SiGe (P63mc), -4.5% biaxial strain in the (0001) plane / DFT-r2SCAN / E(ε) − E(0): 62.90 meV/atom / average of the two in-plane principal stresses (tension taken as positive): -11.29 GPa
L10 NiFe (P4/mmm), biaxially strained by -2% in the (001) plane / SevenNet-l3i5 (machine-learned potential) / E(ε) − E(0): 6.582 meV/atom / average of the two in-plane principal stresses (tension taken as positive): -4.959 GPa
In₅GaNAs₅ (Cm), ε = +1.5% along [001], all other strain components zero / DFT-PBEsol / E(ε) − E(0): 1.433 meV/atom / applied uniaxial stress (σ > 0 for tension): 1.319 GPa
WSe2, sheet, +2% biaxial strain in its plane / GFN1-xTB (tight binding) / E(ε) − E(0): 9.292 meV/atom / average in-plane stress (tensile positive): 2.287 N/m